Simulation summary

r²SCAN predicts that As3 B1 Ga2 In1 P1 [#8] has a mean shortest distance from As to any other atom of 2.252 Å and a mean shortest distance from P to any other atom of 2.023 Å.